Si_Mo at the (114)[1-10] symmetric tilt grain boundary in C11b MoSi2, 1 antisite/0.81 nm²
functional: r²SCAN
remark: not checked against measurements; the host has moments that may be an artifact; the fracture surfaces are metastable
free-surface segregation energy from a substitutional site in bulk MoSi2 (negative if bound) (antisite atom at its most stable site on either fracture surface): -5.91 eV